Calculated properties

optB86b-vdW on r2SCAN geometries run on TiN (Fm-3m), In on N's site, rich limits set by the pure elements or spontaneous vacancies, ignoring other compounds (remark: not checked against measurements) finished: heat of solution of bulk indium at the Ti-rich limit = 8.17 eV, heat of solution of bulk indium at the N-rich limit = 10.69 eV
r2SCAN+rVV10 run on fluorinated m-ZrO2(-111), F areal density 18.0 × 10¹⁴ cm⁻², reaction Zr* + 4 F* + 3 CF3COOH(g) → Zr vacancy + ZrF(CF3COO)3(g) + 3 HF(g) at a top Zr atom (originally bonded to 6 F; already out on the surface, 6.4 Å from its lattice site), in a rebuilt form of the surface, 1.33 nm² cell (remark: this method missed its lab check on which materials etch; the surface has many rebuilt forms, and lower ones may exist; the surface is metastable, as it has a lower form) finished: energy change of the overall reaction per etched atom = 3.07 eV
r2SCAN+rVV10 run on α-cristobalite SiO2(101) with 4.9 single silanols per nm², band of the rock of CH3 bonded to Si (the highest in wavenumber of 3 such; 3 modes per cell) at the reacting site before the step O-SiMe3* + ZrCl4 → O-ZrCl3* + SiMe3Cl (earlier: SiMe3(NMe2) binds at O-H and loses NMe2 as HNMe2), 1.6 nm² cell (remark: not checked against measurements) finished: IR band intensity per simulation cell (electric field along the surface normal) = 25 km/mol
rev-vdW-DF2//r2SCAN+rVV10 run on H-Ge(111) surface with each top Ge atom singly terminated, etch step (*Ge)GeH2Cl + HF(g) → *GeH + GeH2ClF(g) (HF breaking the last Ge-Ge back bond), 1.25 nm² cell (remark: r2SCAN+rVV10 missed its lab check on barriers) finished: E_act (adsorbed reactants → TS) = 1.81 eV, saddle-point energy relative to the separated-reactant asymptote = 1.52 eV, reverse activation energy relative to the adsorbed products = 1.53 eV
LC-ωPBE-D3(BJ)/SMD//B3LYP-D4 run on wet chemical oxidation of the Ga-P bond in GaP (cluster model Ga(OH)2(H2O)-PH2) by HO2⁻ in water, 3 further explicit waters, etchant at 1 mol/L, multistep oxidation (remark: this method missed its lab check; includes the metal's uptake of water; the metal may hold too few waters) finished: ΔG of the reactant complex vs. separated reactants (25 °C) = -51.0 kJ mol⁻¹, ΔG_TS1 relative to infinitely separated reactants (P-O made, O-O broken, 2 H transferred), 25 °C = 78.0 kJ mol⁻¹, Gibbs energy of the intermediate relative to the separated reactants (with the bond whole and no new group other than water on the metal after the oxidant has split, 25 °C) = -384.6 kJ/mol, ΔG‡ of TS2 (Ga–P scission with 2 H transfers, 25 °C) measured from the separated reactants = -334.3 kJ mol⁻¹
HSE06 on r2SCAN+rVV10 geometries run on polar orthorhombic (Pca21) Hf0.5Zr0.5O2 with Sr on 6.25% of the cation sites and compensating vacancies on 3.12% of the O sites, (111) film at 0% biaxial strain, one quasi-random Hf15Zr15Sr2O62 cell, lowest unconstrained path found for polarization reversal in 32 formula units finished: theoretical Eg (at the transition state) = 5.33 eV
optB86b-vdW on r2SCAN geometries run on Ti5Si3 (P63/mcm), Sb migration by the interstitial mechanism (remark: not checked against measurements) finished: Em along [001] = 2.95 eV, upper limit on the migration energy for diffusion in all three dimensions = 6.41 eV, dissolution energy of Sb at the rate-limiting saddle point (reference: bulk antimony) = 3.37 eV, E_int − E_min, with E_int for the true interstitial and E_min for the lowest-energy form, on a host site = 0.93 eV, diffusion barrier between interstitial sites, excluding paths that rest on a host atom's site = 2.03 eV
HSE06 at r2SCAN's lattice run on wurtzite GaN (P6_3mc), Mn substituting for Ga next to B substituting for Ga, charge +2, Cs symmetry, local vibrational mode: the highest of 8 found about its light atoms finished: mode frequency (harmonic) = 948 1/cm
r2SCAN run on amorphous In-Ga-Zn oxide (In:Ga:Zn = 3:1:2), O atom (bonded to 1 In and 3 Zn; 3.91 Å from the defect) at an O vacancy (charge +2; the missing O was bonded to 2 In and 1 Zn; nearest metals Zn at 2.2 Å, In at 2.6 Å, In at 2.6 Å, Zn at 2.9 Å and In at 3.1 Å) (remark: not checked against measurements; a learned potential made the glass; without the cell's charged background, about 0.2 eV higher per unit of positive charge; with the core hole its sign may differ) finished: initial-state O 1s core-level binding energy shift relative to the O average in the defect-free film = 0.27 eV, initial-state contribution to the O 1s binding energy shift, referenced to the same atom with no defect present = 0.33 eV
r2SCAN+rVV10 run on MgO/ZnO superlattice (rock salt, (001) orientation), 2 and 1 cation planes in turn, stress-free, space group I4/mmm, pseudocubic axes a ≤ b (remark: this method missed its lab check) finished: soft-mode frequency along the a axis = 356 1/cm, b-axis soft-mode frequency = 356 1/cm, soft phonon frequency for polarization along c = 261 1/cm, soft-mode dielectric strength normalised to the sum over all polar phonons (E ∥ a) = 0.83, fractional soft-mode contribution to ε_ion along b = 0.83, fraction of the c-axis ionic permittivity due to the soft mode = 0.36
r2SCAN ΔSCF on r2SCAN+rVV10 geometries run on monoclinic HfO2(001) hydroxylated to 7.6 bridged OH groups/nm², surface Hf atom (bonded to 6 O, and to S of the adsorbate; 1.1 Å below the adsorbate-free surface's top heavy atom) beside intact adsorbed H2S, coverage 0.95 per nm² (remark: its lab check passed, but had no case like this; its calibration, in a metal, may not carry over; less sure for a transition metal in a compound) finished: BE(Hf 4f7/2) relative to E_vac of the surface prior to adsorption (single-line experimental calibration) = 21.38 eV
HSE06 on r2SCAN+rVV10 geometries run on bilayer with ZrS2 below and PtSSe above, AbC BaC stacking, PtSSe layered Se-Pt-S from the bottom, sites lettered from the bottom, anions in capitals, strained to a common lattice (remark: not checked against measurements) finished: theoretical Eg = 0.94 eV
RPBE//rev-vdW-DF2 run on reaction SiH2Cl2* → SiHCl2* + H* on Ru/Si-terminated CsCl-type RuSi(110) precovered with 7.2 Cl per nm², 0.97 nm² cell (remark: the layer rearranges into a higher form than its reference, and a lower one may exist; an adsorbed state may be short-lived; the surface itself rearranges) finished: reverse activation energy relative to the separately adsorbed products = 0.15 eV
HISS run on H interstitial near the amorphous Al2O3/monolayer WSe2 interface, 4.8 Å into the amorphous Al2O3 from interface 1, bonded to 1 O at charge +1, bonded to 2 Al at charge -1 (remark: one site in one model; includes a wider rearrangement of the stack; its depth differs with its charge; the same calculation in HSE06 missed its lab check) finished: thermodynamic charge transition level ε(+1/-1) relative to the valence band maximum of monolayer WSe2 = 1.70 eV
PBEsol ΔSCF on HSE06 geometries run on a-HfO2 on a-InGa3Zn2O8, O atom (bonded to 1 N at 1.49 Å, 1 Ga at 1.91 Å and 1 Zn at 2.19 Å; bonded to the added N; 6.0 Å into the amorphous InGa3Zn2O8 from the other interface) at an O vacancy with added N (charge +1; 6.7 Å into the amorphous InGa3Zn2O8 from the interface) in a stack (remark: atoms' shifts narrowly missed their lab check; one small model of the interface; includes a wider rearrangement of the stack) finished: ΔEB(O 1s) referenced to the average line position inside the a-InGa3Zn2O8 layer without the defect = 1.98 eV, initial-state component of the O 1s binding-energy shift, referenced to the average peak position inside the pristine a-InGa3Zn2O8 = 1.94 eV, O 1s binding energy shift arising from final-state effects, relative to the average line inside the amorphous InGa3Zn2O8 in the absence of the defect = 0.04 eV
HSE06-D3(BJ)//r2SCAN+rVV10 with a ωB97M-V cluster correction run on β-phase Si3N4 (0001) surface functionalized with NH2 at 6.0 groups/nm² and NH at 6.0 groups/nm², etch step (*N)2(*NH)SiBr + HF(g) → (*N)2SiBrF···*NH2 (HF adding across the Si-N back bond (to *NH)), 1.50 nm² cell (remark: not checked against measurements) finished: adsorption energy of the pre-reaction complex (negative if exothermic) = -0.77 eV